Relaxed structures from a DFT study of the reaction Mo(C6H6)2* → Mo(cyclo[CCHCHCHCHCH])(C6H6)* + H* on Si-terminated tetragonal MoSi2(112) precovered with 3.6 N(CH3)2 per nm²

They can include metastable forms and reference structures, such as a clean host or a free molecule. Learned potentials proposed many of the starting structures, and made any amorphous part.

A slab (C12H36Mo32N6Si80), relaxed in rev-vdW-DF2 with the first 64 atoms held:
166
Lattice="12.8556 0 0 -0.0108 12.8556 0 0 0 27.5" pbc="T T F"
Si 0.033 0.033 6
Si 6.461 0.033 6
Si 3.244 3.247 6
Si 9.672 3.247 6
Si 0.028 6.461 6
Si 6.456 6.461 6
Si 3.239 9.675 6
Si 9.667 9.675 6
Si 4.03 0.817 6.673
Si 10.458 0.817 6.673
Si 0.814 4.031 6.673
Si 7.242 4.031 6.673
Si 4.025 7.245 6.673
Si 10.453 7.245 6.673
Si 0.808 10.459 6.673
Si 7.236 10.459 6.673
Mo 1.63 1.631 7.321
Mo 8.058 1.631 7.321
Mo 4.841 4.845 7.321
Mo 11.269 4.845 7.321
Mo 1.624 8.059 7.321
Mo 8.052 8.059 7.321
Mo 4.836 11.273 7.321
Mo 11.263 11.273 7.321
Si 5.657 2.445 7.968
Si 12.085 2.445 7.968
Si 2.44 5.659 7.968
Si 8.868 5.659 7.968
Si 5.652 8.873 7.968
Si 12.079 8.873 7.968
Si 2.435 12.087 7.968
Si 8.863 12.087 7.968
Si 0.015 0.015 8.641
Si 6.443 0.015 8.641
Si 3.226 3.229 8.641
Si 9.654 3.229 8.641
Si 0.01 6.443 8.641
Si 6.438 6.443 8.641
Si 3.221 9.657 8.641
Si 9.649 9.657 8.641
Mo 4.042 0.829 9.289
Mo 10.47 0.829 9.289
Mo 0.826 4.043 9.289
Mo 7.253 4.043 9.289
Mo 4.037 7.257 9.289
Mo 10.465 7.257 9.289
Mo 0.82 10.471 9.289
Mo 7.248 10.471 9.289
Si 1.642 1.643 9.937
Si 8.069 1.643 9.937
Si 4.853 4.857 9.937
Si 11.281 4.857 9.937
Si 1.636 8.071 9.937
Si 8.064 8.071 9.937
Si 4.847 11.285 9.937
Si 11.275 11.285 9.937
Si 5.639 2.427 10.609
Si 12.066 2.427 10.609
Si 2.422 5.641 10.609
Si 8.85 5.641 10.609
Si 5.633 8.855 10.609
Si 12.061 8.855 10.609
Si 2.417 12.069 10.609
Si 8.845 12.069 10.609
Mo 6.441 0.021 11.24
Mo 3.226 3.228 11.249
Mo 0.022 0.021 11.251
Mo 9.658 3.226 11.254
Mo 0.006 6.446 11.254
Mo 6.435 6.444 11.253
Mo 3.223 9.662 11.253
Mo 9.649 9.656 11.263
Si 4.022 0.806 11.839
Si 0.807 4.024 11.848
Si 10.463 0.798 11.874
Si 7.231 4.03 11.857
Si 4.014 7.241 11.855
Si 10.452 7.237 11.879
Si 0.798 10.453 11.861
Si 7.237 10.453 11.866
Si 1.628 1.633 12.719
Si 8.058 1.643 12.738
Si 11.25 4.858 12.735
Si 8.051 8.059 12.746
Si 4.846 11.275 12.738
Si 4.838 4.857 12.77
Si 1.639 8.064 12.778
Si 11.277 11.297 12.805
Mo 5.622 2.414 13.143
Mo 2.402 5.627 13.132
Mo 8.822 5.618 13.147
Mo 5.632 8.848 13.134
Mo 12.063 8.859 13.137
Mo 8.818 12.057 13.149
Mo 12.054 2.418 13.152
Mo 2.397 12.039 13.166
Si 0.032 0.063 13.847
Si 6.469 0.063 13.816
Si 3.231 3.26 13.848
Si 9.668 3.268 13.832
Si 6.454 6.476 13.837
Si 12.842 6.516 13.842
Si 3.273 9.662 13.833
Si 9.67 9.712 13.847
Si 3.96 0.797 14.285
Si 0.71 4.076 14.303
Si 10.233 0.89 14.493
Si 7.147 3.978 14.48
Si 4.027 7.155 14.451
Si 10.242 7.347 14.496
Si 0.765 10.386 14.495
Si 7.059 10.5 14.494
N 10.435 0.885 16.236
N 7.181 3.902 16.214
N 3.91 7.072 16.198
H 1.853 7.524 16.157
N 0.871 10.353 16.229
N 6.923 10.638 16.223
H 5.891 2.244 16.317
H 11.359 5.465 16.279
N 10.27 7.27 16.251
H 5.541 9.054 16.337
H 10.418 11.63 16.292
H 2.507 11.672 16.348
H 8.502 5.526 16.414
H 12.128 9.002 16.396
H 8.119 12.369 16.389
H 10.659 2.969 16.48
H 8.969 8.908 16.521
H 5.934 6.646 16.589
C 2.591 7.032 16.808
H 11.929 12.386 16.87
C 10.824 12.485 16.854
C 10.975 2.029 16.953
H 12.086 2.018 16.975
C 6.531 2.849 16.974
C 8.032 4.745 17.029
H 2.243 5.993 16.995
C 11.079 6.291 16.953
C 4.943 6.507 17.044
C 12.813 9.573 17.041
C 6.018 9.799 16.988
C 1.836 11.106 17.009
C 7.496 11.712 17.012
C 9.541 8.178 17.115
H 4.797 5.42 17.21
H 7.28 2.18 17.444
H 12.014 6.733 17.354
H 8.831 4.152 17.514
H 5.218 10.408 17.453
H 6.695 12.327 17.47
H 2.449 10.427 17.633
H 0.508 8.863 17.688
H 12.212 10.223 17.706
H 1.331 11.823 17.686
H 5.904 3.276 17.78
H 7.447 5.23 17.836
H 10.522 5.859 17.803
H 2.61 7.566 17.776
H 8.82 7.627 17.753
H 10.217 8.74 17.791
H 6.555 9.272 17.801
H 8.12 11.312 17.834
H 10.458 12.43 17.896
H 10.611 2.024 17.997
H 4.944 7.005 18.032
